{"compound": "MgIn2S2Te2", "space_group": "C2", "method": "r²SCAN", "me* [m_0]": 0.22}
{"compound": "YAlF6", "space_group": "Fm-3m", "method": "PBEsol", "me* [m_0]": 0.61}
{"compound": "Sn3N4", "space_group": "Pnma", "method": "LDA", "me* [m_0]": 0.10}
{"compound": "ordered Cs1.5Rb0.5S", "space_group": "P-4m2", "method": "r²SCAN", "me* [m_0]": 0.36}
{"compound": "VPb2Br6", "space_group": "C2/m", "method": "rVV10", "remark": "doubtful", "me* [m_0]": 0.82}
{"compound": "ordered Mg0.75Hg0.25O", "space_group": "Imm2", "method": "optPBE-vdW", "me* [m_0]": 0.25}
{"compound": "Na2GeBr3Cl", "space_group": "Amm2", "method": "HISS", "remark": "doubtful", "me* [m_0]": 0.68}
{"compound": "strontium metaniobate", "space_group": "C2/m", "method": "PBEsol", "me* [m_0]": 1.09}
{"compound": "Ca2AlTaO6", "space_group": "Fm-3m", "method": "r²SCAN", "me* [m_0]": 0.79}
{"compound": "Ba2GaTaO6", "space_group": "Fm-3m", "method": "optB88-vdW", "remark": "doubtful", "me* [m_0]": 1.25}
{"compound": "Al4PAsSb2", "space_group": "Pmm2", "method": "PBEsol", "remark": "doubtful", "me* [m_0]": 0.32}
{"compound": "CsTlPb2Cl6", "space_group": "R3", "method": "WC", "me* [m_0]": 0.97}
{"compound": "Ge2Zn3O5", "space_group": "Cm", "method": "r²SCAN", "me* [m_0]": 0.59}
{"compound": "Zn2SnSiAsP3", "space_group": "P1", "method": "LDA", "remark": "doubtful", "me* [m_0]": 0.18}
{"compound": "AuCrSe2", "space_group": "R3m", "method": "HSE12s", "me* [m_0]": 0.33}
{"compound": "Rb2PdS2", "space_group": "Immm", "method": "r²SCAN", "me* [m_0]": 0.83}
{"compound": "Zr4Fe2Pd2Bi3Sb", "space_group": "C2", "method": "r²SCAN-L", "me* [m_0]": 0.92}
{"compound": "In2SSeTe", "space_group": "Cm", "method": "PBEsol", "remark": "doubtful: the gap is so narrow that the bands may be inverted", "me* [m_0]": 0.09}
{"compound": "CaZn3S2Se2", "space_group": "R3m", "method": "r²SCAN+rVV10", "me* [m_0]": 0.19}
{"compound": "Rb4H4TeS3", "space_group": "Cm", "method": "PBEsol", "me* [m_0]": 0.38}
{"compound": "CsAgCdTe2", "space_group": "I-4m2", "method": "PBEsol", "me* [m_0]": 0.14}
{"compound": "Fr2RbH3", "space_group": "I4/mmm", "method": "r²SCAN", "me* [m_0]": 0.45}
{"compound": "LaGaOSe2", "space_group": "Pbcm", "method": "PBEsol", "me* [m_0]": 0.62}
{"compound": "MgCdZnO3", "space_group": "P3m1", "method": "TASK", "me* [m_0]": 0.32}